## MgCdZn2O4(010) slab (Amm2), 7.8-Å-thick slab
PBEsol results
remark: doubtful: the gap is so narrow that the bands may be crossed or inverted
calculated energy band gap: 0.03 eV

## HfSiO4 (F-43m)
HSE06@PBE results
calculated energy band gap: 6.39 eV
experiment: HfSiO4 (amorphous): band gap 6.0 eV